the study of a defect (r2SCAN+rVV10, against HSE06's band edges, with one trapped carrier's self-interaction removed) predicts that an Ag-for-Zn substitution (Ag_Zn) in ordered Mg₀.₈Zn₀.₂Se (R3m, rhombohedral) has a defect's formation energy in mid-gap, under the growth that favours it of 0.30 eV.

the study of a defect (r2SCAN+rVV10, against HSE06's band edges) predicts that an Au-for-Mg substitution (Au_Mg) in Mg₃Se₂S (Cc, monoclinic) has a defect's formation energy in mid-gap, under the growth that favours it of 1.18 eV.

the study of a defect (r2SCAN, against HSE06's band edges) predicts that a F-for-O substitution (F_O) in NdIO₅ (C2/c, monoclinic) has a defect's formation energy in mid-gap, under the growth that favours it of 0.66 eV.

the study of a defect (r2SCAN, against HSE06's band edges) predicts that Mn on Ge's site in Sn3GeO8 (Immm) has a defect's formation energy in mid-gap, under the growth that favours it of 0.09 eV and a defect's formation energy in mid-gap on its cheapest site, under the growth that favours it of 0.09 eV.

the study of a defect (r2SCAN, against HSE06's band edges) gives a vacant S site (Va_S) in ordered Mg₀.₄Cd₀.₂Zn₀.₄S (I4̄m2, tetragonal) a defect's formation energy in mid-gap, under the growth that favours it of 1.67 eV.

the study of a defect (r2SCAN, against HSE06's band edges) gives Be in an interstitial position (Beᵢ) in ordered In₀.₅Al₀.₅N (Pmc2₁, orthorhombic) a defect's formation energy in mid-gap, under the growth that favours it of 1.27 eV and an interstitial's formation energy in mid-gap, from its element of -0.62 eV.

the study of a defect (r2SCAN, against HSE06's band edges) gives a Co-for-Ga substitution (Co_Ga) in ordered Ga₀.₇₅Al₀.₂₅P (P4̄3m, cubic) a defect's formation energy in mid-gap, under the growth that favours it of 1.25 eV.

the study of a defect (r2SCAN+rVV10, against HSE06's band edges, with one trapped carrier's self-interaction removed) gives P on Se's site in Mg4CdSe5 (P3m1) a defect's formation energy in mid-gap, under the growth that favours it of 0.92 eV.

the study of a defect (r2SCAN, against HSE06's band edges) gives a Co-for-Ga substitution (Co_Ga) in Al₂GaP₃ (Cc, monoclinic) a defect's formation energy in mid-gap, under the growth that favours it of 1.54 eV and a defect's formation energy in mid-gap on its cheapest site, under the growth that favours it of 1.54 eV.

the study of a defect (r2SCAN+rVV10, against HSE06's band edges) predicts that Cr on Si's site in SiSe2 (Ibam) has a defect's formation energy in mid-gap, under the growth that favours it of 1.32 eV.

the study of a defect (r2SCAN, against HSE06's band edges) predicts that a Sb-for-Ge substitution (Sb_Ge) in chalcopyrite MgGeP₂ has a defect's formation energy in mid-gap, under the growth that favours it of 1.11 eV.

the study of a defect (r2SCAN, against HSE06's band edges) predicts that Cl in an interstitial position (Clᵢ) in Al₂ZnGeN₄ (I4̄2m, tetragonal) has a defect's formation energy in mid-gap, under the growth that favours it of 8.38 eV and an interstitial's formation energy in mid-gap, from its element of 6.31 eV.

the study of a defect (r2SCAN, against HSE06's band edges) predicts that V on Ga's site in Ga7AlP8 (F-43m) has a defect's formation energy in mid-gap, under the growth that favours it of 1.44 eV and a defect's formation energy in mid-gap on its cheapest site, under the growth that favours it of 1.44 eV.

the study of a defect (r2SCAN, against HSE06's band edges) gives a Sn-for-Y substitution (Sn_Y) in Ti₃Y₂O₉ (Pnma, orthorhombic) a defect's formation energy in mid-gap, under the growth that favours it of -0.02 eV.

the study of a defect (r2SCAN, against HSE06's band edges) predicts that a N-for-O substitution (N_O) in beta-Ga₂O₃ (C2/m, monoclinic) has a defect's formation energy in mid-gap, under the growth that favours it of 1.99 eV.

the study of a defect (r2SCAN, against HSE06's band edges) predicts that P in an interstitial position (Pᵢ) in Ga₆Ca₅O₁₄ (Cmc2₁, orthorhombic) has a defect's formation energy in mid-gap, under the growth that favours it of 2.80 eV and an interstitial's formation energy in mid-gap, from its element of 1.14 eV.

the study of a defect (r2SCAN+rVV10, against HSE06's band edges) predicts that Sb on Te's site in Ga2Te3 (Cc) has a defect's formation energy in mid-gap, under the growth that favours it of 0.49 eV.

the study of a defect (r2SCAN+rVV10, against HSE06's band edges) gives a Mn-for-S substitution (Mn_S) in KSO₂Br (Pmmn, orthorhombic) a defect's formation energy in mid-gap, under the growth that favours it of 3.66 eV.

the study of a defect (r2SCAN, against HSE06's band edges) predicts that a P-for-S substitution (P_S) in ordered RuSe₀.₅S₁.₅ (P2₁, monoclinic) has a defect's formation energy in mid-gap, under the growth that favours it of 1.01 eV and a defect's formation energy in mid-gap on its cheapest site, under the growth that favours it of 1.01 eV.

the study of a defect (r2SCAN, against HSE06's band edges) gives a Cr-for-Ga substitution (Cr_Ga) in GaCdCuS₃ (Cm, monoclinic) a defect's formation energy in mid-gap, under the growth that favours it of 0.68 eV and a defect's formation energy in mid-gap on its cheapest site, under the growth that favours it of 0.68 eV.

the study of a defect (r2SCAN, against HSE06's band edges) gives an O-on-Zn antisite defect (O_Zn) in ordered inverse spinel TiZn₂O₄ a defect's formation energy in mid-gap, under the growth that favours it of 4.89 eV.

the study of a defect (r2SCAN, against HSE06's band edges, with one trapped carrier's self-interaction removed) predicts that a Sb-for-Se substitution (Sb_Se) in Zn₂MgSe₃ (Cc, monoclinic) has a defect's formation energy in mid-gap, under the growth that favours it of 1.29 eV.

the study of a defect (r2SCAN, against HSE06's band edges) predicts that Li in an interstitial position (Liᵢ) in hexagonal La₂O₃ (P3̄m1, trigonal) has a defect's formation energy in mid-gap, under the growth that favours it of -0.09 eV and an interstitial's formation energy in mid-gap, from its element of -0.09 eV.

the study of a defect (r2SCAN+rVV10, against HSE06's band edges) gives F in an interstitial position (Fᵢ) in ordered Sn₀.₅Ge₀.₅Te (Pm, monoclinic) a defect's formation energy in mid-gap, under the growth that favours it of 0.65 eV and an interstitial's formation energy in mid-gap, from its element of -2.80 eV.